Simulation summary

tetragonal Ca2Ir2In (space group P4/mbm), (100) surface, 6.9 Å slab; DFT (LDA) (remark: doubtful: it includes the strain energy of another functional's geometry); specific surface energy 1.6 J m-2
tetragonal YSc2Pd3 (space group P4/mmm), (101) surface, 9.4 Å slab; optB88-vdW (remark: doubtful: it includes the strain energy of another functional's geometry); specific surface energy 1.6 J m-2
orthorhombic ZrNbSb (space group Pnma), (100) surface, 3.7 Å slab; DFT-r2SCAN; specific surface energy 1.9 J m-2
tetragonal Sc2NiGa (space group P4/mmm), (110) surface, 4.5 Å slab; DFT-PBEsol; specific surface energy 1.4 J m-2
trigonal InAlAsSb (space group P3m1), (11-20) surface, 10.8 Å slab; WC (remark: doubtful: it includes the strain energy of another functional's geometry); specific surface energy 0.5 J m-2
CrRh (space group P4/mmm), (110) surface, 7.4 Å film; DFT-HSE06 (remark: doubtful: it includes the strain energy of another functional's geometry); specific surface energy -0.8 J m-2
monoclinic RhAsTe (space group P2_1/c), (010) surface, 12.3 Å slab; DFT-PBEsol; specific surface energy 1.2 J m-2
tetragonal Co4PtNi4 (space group I4/mmm), (110) surface, 5.3 Å slab; PET-OMat-S (machine-learned potential); specific surface energy 2.7 J m-2
PtPdNi2 (space group R-3m), (11-20) surface, 8.0 Å film; WC (remark: doubtful: it includes the strain energy of another functional's geometry); specific surface energy 2.4 J m-2
tetragonal IrRh2 (space group I4_1/amd), (001) surface, 22.8 Å slab; TM (remark: doubtful: it includes the strain energy of another functional's geometry); specific surface energy 3.4 J m-2
tetragonal Rb4OBr2 (space group I4/mmm), (001) surface, 8.5 Å slab; LAK (remark: doubtful: it includes the strain energy of another functional's geometry); specific surface energy 0.1 J m-2
Mg2SeTe (space group P4/mmm), (110) surface, 17.1 Å film; mBEEF; specific surface energy 0.2 J m-2
tetragonal Zr4IrPt (space group P4/mcc), (101) surface, 8.4 Å slab; DFT-PBEsol; specific surface energy 2.0 J m-2
ScHfAg (space group Pnma), (001) surface, 18.1 Å film; MACE-MPA-0 (machine-learned potential); specific surface energy 2.0 J m-2
monoclinic BaAgCrTe3 (space group P2_1/m), (001) surface, 9.5 Å slab; HISS (remark: doubtful: it includes the strain energy of another functional's geometry); specific surface energy 0.4 J m-2
triclinic Ag5In2Sn2 (space group P-1), (010) surface, 20.3 Å slab; DFT-PBEsol; specific surface energy 0.7 J m-2